Computed values

Q: What does rev-vdW-DF2 give for SiF$_2$I* -> SiFI* + F* on RhSi(011) with the MnP structure, Si-terminated, in the b < a < c setting (remark: not checked against measurements)?
A: The ΔE$_{rxn}$ (species adsorbed separately) is -0.39 eV.

Q: What does DD-PBE0 on HSE06 geometries give for a complex of interstitial oxygen and an oxygen-for-nitrogen substitution in beta-silicon nitride (charge 0, spin 1/2, on the N site with 3 Si at a mean 1.73 Å, about Cs symmetry, nucleus: N with 3 Si at 1.71 to 1.74 Å, 2.58 Å from the atom with the most spin)?
A: The ¹⁴N isotropic hyperfine coupling constant is 0.72 MHz, the ¹⁴N anisotropic hyperfine constant b (A∥ = a + 2b) is 2.52 MHz, the C$_Q$(¹⁴N) is -2.04 MHz and the spin density integrated over the atom's Voronoi cell is 0.039 electrons.

Q: What does r2SCAN+rVV10 give for a free-standing (100) film of 6 cation layers cut from rutile (P42/mnm) SnO2 (2×1 cell, with 2 HF taken up on each face per 30 Å² cell) (remark: not checked against measurements)?
A: The specific surface energy (mean of both faces, relative to the crystal and free HF at 0 K) is -0.52 J m-2, the E − E(bulk P42/mnm rutile + free HF) at 0 K is -165.7 meV per cation and the energy of adsorption on the initially bare film, per HF (negative when energetically favoured) is -2.092 eV.

Task: estimate the RPBE result for a 4-atom W cluster on bare Ti-terminated TiN(111) (unreacted with the surface) (remark: the same calculation in r2SCAN+rVV10 missed its lab check; the program warned about an electronic state; the slab's magnetism may be an artefact).
Answer: energy of the heaped or upright form less the flat-lying form 1.17 eV

Q: What does r2SCAN-D4/SMD//B3LYP-D4 give for the aqueous cleavage of the Ga-Sb bond of GaCl2(H2O)-SbH2 (a cluster model of GaSb) by HF (3 further explicit waters, etchant at 1 mol/L, a path on which the metal first binds the new group) (remark: this method missed its lab check; the metal has fewer neighbors than in many solids, so may react far more easily than its film; the metal may hold too few waters; ωB97M-V's barriers on metals are below measured ones)?
A: The Δ‡G at 25 °C (greatest increase from the reactants or any preceding local minimum) is 72.7 kJ/mol and the per-bond log10 TST rate (rate in s⁻¹) for 1 M etchant at T = 25 °C is 0.0.

Task: estimate the r2SCAN result for an O vacancy (charge +1; the missing O was bonded to 1 In and 2 Ga; nearest metals Ga at 1.7 Å, In at 2.2 Å, Ga at 2.7 Å, In at 3.4 Å and Ga at 3.4 Å) in amorphous InGaZnO_x (In/Ga/Zn molar ratio 1/4/1) (remark: not checked against measurements; a learned potential made the glass; this form is never the stable one in HSE06).
Answer: standard deviation of the complete electron paramagnetic resonance line shape from hyperfine coupling to indium, gallium and hydrogen nuclei 119.1 mT, overall ESR hyperfine broadening from In, Ga and H nuclei (standard deviation σ, single dominant nucleus excluded) 70.1 mT and participation ratio (PR) of the spin density as a fraction of a roughly 170-atom cell 0.036

Task: estimate the transition-state theory on rev-vdW-DF2//r2SCAN+rVV10 result for the reaction O-H* + SiMe3(NMe2) → O-SiMe3* + HNMe2 (SiMe3(NMe2) = (dimethylamino)trimethylsilane) on Cu$_2$O(100) with 5.6 bridging OH per 100 Å² (model for the native oxide on copper) (1.43 nm² supercell, gas pressure 10 Pa) (remark: this method missed its lab check on sticking probabilities).
Answer: log10 of the net rate per site in s⁻¹ at 150 °C, for this reaction in the absence of competing ones -2.1, log10 of the net rate per site in s⁻¹ at 250 °C, for this reaction in the absence of competing ones -2.0, log10 of the net rate per site in s⁻¹ at 350 °C, for this reaction in the absence of competing ones -1.9 and log10 of the net rate per site in s⁻¹ at 450 °C, for this reaction in the absence of competing ones -1.9

Task: estimate the r2SCAN+rVV10 result for the band of the Si-N stretch of NH2 bonded to Si (mixed with the motion of the slab's own bonds; one mode per cell) at the reacting site before the step N-H* + SiMe3(NMe2) → N-SiMe3* + HNMe2 on α-cristobalite SiO2(101) with 4.9 NH2 per nm² (1.6 nm² cell) (remark: such values missed their lab check in r2SCAN+rVV10; one of several forms of this termination).
Answer: harmonic frequency 887 cm^-1 and harmonic frequency with H replaced by D 840 cm^-1